[r²SCAN] RhCo2Ni3Al6 (P4mm, no. 99), Ga substituting for Al (site 4 of 6), 1 out of 24: mean density of states in a window of roughly ±0.4 eV centred on EF = 0.399 states/eV per atom, spin polarization near EF = 7.13 %, largest atomic spin magnetic moment = 0.699 μ_B
[GGA-PBEsol] ordered Hf0.5Zr2.5Ru2 (P4/mmm, no. 123), Pt substituting for Ru (site 1 of 2), 12.5% Pt doping: mean density of states in a window of roughly ±0.4 eV centred on EF = 0.647 states/eV per atom
[GGA-PBEsol] MgCoAs (Pnma, no. 62): mean density of states in a window of roughly ±0.4 eV centred on EF = 0.601 states/eV per atom, Hill-averaged shear modulus GH = 51.72 GPa, Hill Young's modulus EH = 135.9 GPa, Hill-averaged Poisson ratio = 0.314, vL (polycrystal) = 5.586 km s⁻¹, transverse elastic wave velocity in the polycrystal = 2.908 km s⁻¹
[r²SCAN] HfVMn4 (F-43m) (remark: doubtful): mean density of states in a window of roughly ±0.4 eV centred on EF = 0.787 states/eV per atom, spin polarization near EF = 27.58 %, largest atomic spin magnetic moment = 2.326 μ_B
[MS1] La8SnSb3Te4 (R-3m): mean density of states in a window of roughly ±0.4 eV centred on EF = 0.397 states/eV per atom
[HSE] VCuGa2 (P4/mmm), neutral C interstitial, 32-atom cell: mean density of states in a window of roughly ±0.4 eV centred on EF = 0.220 states/eV per atom
[GGA-PBEsol] Ni15In4Sn (P4/mmm, no. 123), Ga substituting for In (site 2 of 2), 25% Ga doping: mean density of states in a window of roughly ±0.4 eV centred on EF = 1.096 states/eV per atom, spin polarization near EF = -21.46 %, net μ_spin per cell = 2.707 μ_B, largest atomic spin magnetic moment = 0.343 μ_B
[BEEF-vdW] La2Au3Zn6 (P31m, no. 157), neutral La antisite on the Zn site (8-fold site), cell size N_atoms = 33: mean density of states in a window of roughly ±0.4 eV centred on EF = 0.592 states/eV per atom
[GGA-PBEsol] CaNiGa4 (Pmma, no. 51): mean density of states in a window of roughly ±0.4 eV centred on EF = 0.319 states/eV per atom
[r²SCAN] NaSrTa2O6 (Cmmm, no. 65), neutral O vacancy defect (site 3 of 3), cell size N_atoms = 30 (remark: doubtful: a label or description may not fit the structure that was computed): mean density of states in a window of roughly ±0.4 eV centred on EF = 0.213 states/eV per atom
[r²SCAN+SOC] Nb10Sn7 (P-31m, no. 162): mean density of states in a window of roughly ±0.4 eV centred on EF = 0.601 states/eV per atom
[mTASK] La2NiGa10 (I4/mmm, no. 139): mean density of states in a window of roughly ±0.4 eV centred on EF = 0.182 states/eV per atom
[HSE06+D3(BJ)] VPt2Se4Te2 (C2/m, no. 12), neutral vanadium antisite on the Te site, cell size N_atoms = 27: mean density of states in a window of roughly ±0.4 eV centred on EF = 0.190 states/eV per atom, spin polarization near EF = 18.18 %, net μ_spin per cell = 7.381 μ_B, largest atomic spin magnetic moment = 2.044 μ_B
[rVV10] Hf4ZrS9Te (P3m1), neutral S vacancy (site 5 of 9), 45-atom cell: mean density of states in a window of roughly ±0.4 eV centred on EF = 0.320 states/eV per atom
[BLYP] LaScAl4 (F-43m, no. 216), Zr substituting for Sc, 1 out of 4: mean density of states in a window of roughly ±0.4 eV centred on EF = 0.606 states/eV per atom
[SCAN] SrAg5 (F-43m, no. 216): mean density of states in a window of roughly ±0.4 eV centred on EF = 0.407 states/eV per atom
[AM05] ordered Mg2PdGa0.5Al0.5 (P-6m2, no. 187) (remark: doubtful): mean density of states in a window of roughly ±0.4 eV centred on EF = 0.282 states/eV per atom
[r²SCAN] Fe2Pt (Pnma), neutral Pt vacancy, 24-atom cell: mean density of states in a window of roughly ±0.4 eV centred on EF = 0.686 states/eV per atom, spin polarization near EF = -61.25 %, net μ_spin per cell = 50.63 μ_B, largest atomic spin magnetic moment = 3.195 μ_B
[r²SCAN] MnFe11Pt2Pd2 (Amm2, no. 38): mean density of states in a window of roughly ±0.4 eV centred on EF = 0.736 states/eV per atom, spin polarization near EF = -64.53 %, largest atomic spin magnetic moment = 3.722 μ_B
[HSE] palladium silicide (Pd2Si) (P31m, no. 157), Li substituting for Pd (4-fold site), 1 out of 18: mean density of states in a window of roughly ±0.4 eV centred on EF = 0.148 states/eV per atom
[r²SCAN] BaSrFe2Rh2P4 (C222): mean density of states in a window of roughly ±0.4 eV centred on EF = 0.396 states/eV per atom, Hill-averaged shear modulus GH = 55.97 GPa, Hill Young's modulus EH = 141.2 GPa, BaFeRhP2–SrFeRhP2 mixing energy (I-4m2 endmembers as reference) = 7.769 meV/atom, Hill-averaged Poisson ratio = 0.262, vL (polycrystal) = 5.351 km s⁻¹
[optB88-vdW] ZrCrB (P4/nmm, no. 129), neutral B interstitial, cell size N_atoms = 24: mean density of states in a window of roughly ±0.4 eV centred on EF = 0.529 states/eV per atom
[HSE] UMoC2 (Pnma, no. 62): mean density of states in a window of roughly ±0.4 eV centred on EF = 0.496 states/eV per atom
[HSE] PdCu2Si (Fmmm, no. 69): mean density of states in a window of roughly ±0.4 eV centred on EF = 0.233 states/eV per atom
[r²SCAN] Ba3Cu3Si2 (R-3m, no. 166), neutral H interstitial defect, cell size N_atoms = 32: mean density of states in a window of roughly ±0.4 eV centred on EF = 0.365 states/eV per atom
[HSE] CaY3Zr2N6 (C2/m, no. 12): mean density of states in a window of roughly ±0.4 eV centred on EF = 0.127 states/eV per atom
[GGA-PBEsol] Cr2FeGaN (P4/mmm, no. 123), neutral Fe antisite on the Ga site, cell size N_atoms = 30 (remark: doubtful): mean density of states in a window of roughly ±0.4 eV centred on EF = 0.911 states/eV per atom, spin polarization near EF = -10.66 %, net μ_spin per cell = 6.116 μ_B, largest atomic spin magnetic moment = 1.910 μ_B
[vdW-DF2] Pt2NiCu5 (Pbam, no. 55), neutral Ni vacancy defect, cell size N_atoms = 32: mean density of states in a window of roughly ±0.4 eV centred on EF = 0.669 states/eV per atom
[GGA-PBEsol] YRhGa (Pnma, no. 62): mean density of states in a window of roughly ±0.4 eV centred on EF = 0.581 states/eV per atom
[r²SCAN] Zr3Nb2Ge3 (P63/mcm), neutral Ge vacancy, 32-atom cell: mean density of states in a window of roughly ±0.4 eV centred on EF = 0.576 states/eV per atom
[HISS] Li4Ba3Bi4 (C2/m), neutral Bi vacancy (6-fold site), 33-atom cell: mean density of states in a window of roughly ±0.4 eV centred on EF = 0.131 states/eV per atom
[rev-vdW-DF2] Ir3B2 (Fdd2), neutral N interstitial, 30-atom cell: mean density of states in a window of roughly ±0.4 eV centred on EF = 0.501 states/eV per atom